Computed values

According to r2SCAN, Li₄Mn₃Ge₂P₆ (C222, no. 21) has a largest atomic moment of 3.96 μB, a magnetisation of 0.19 T and a size of the spin polarisation at Fermi level of 27 %.
At the r2SCAN+U level, Mn6Ge11O28 (P-1) shows a formation energy of -1.95 eV per atom.
At the PBE level, the Cs-Ca-Pb-Bi compound Cs₂Ca₈Pb₃Bi₂ (I4/mmm, no. 139) shows a volume of 40.8 Å³ per atom.
According to DD-RSH-CAM with spin-orbit coupling, RbBaPS₄ (Pnma, no. 62) has a computed band gap of 4.29 eV.
According to r2SCAN+rVV10, AgRuF₇ (silver ruthenium fluoride) (C2/c, no. 15) has a largest atomic moment of 1.56 μB, a magnetisation of 0.00 T and a lead of parallel spins over the best other order of -65 meV per magnetic atom.
At the vdW-DF-cx level, Ba₂ThN₂ (barium thorium nitride) (P3̄m1, no. 164) shows a volume of 25.4 Å³ per atom.
According to r2SCAN linear response, mean field, CsFeO₂ (cesium iron oxide) (Ima2, no. 46) has a mean-field Néel temperature by linear response of 1638 K.
At the r2SCAN+rVV10 level, Th₃C₁₆ (thorium carbide) (C2, no. 5) (spin-restricted) shows a formation energy of -0.12 eV per atom.
At the r2SCAN level, Co2Be (Fd-3m) (remark: the magnetic order is undecided) shows a net magnetic moment of 0.97 μB per atom.
At the PBEsol+DMFT at 600 K, paramagnetic level, CoO₂ (cobalt oxide) (Pbcn, no. 60) (double counting: following, kelvin: 600) shows a paramagnet's gap by DMFT of 0.0 eV, a mass enhancement by DMFT of 1.6, an electronic heat capacity coefficient γ by DMFT, per formula unit of 17.1 mJ/(mol K²), a paramagnet's largest lasting local moment along one axis by DMFT of 0.5 μB and a largest instantaneous local moment along one axis by DMFT of 1.51 μB.
At the PBE0 level, CsRb2F6 (Immm) shows a computed least direct gap of 5.31 eV, a density of 3.58 g/cm³ and an energy above competing phases of 3 meV/atom.
At the PBE level, CaNiC2 (Amm2) shows a formation energy of -0.17 eV per atom.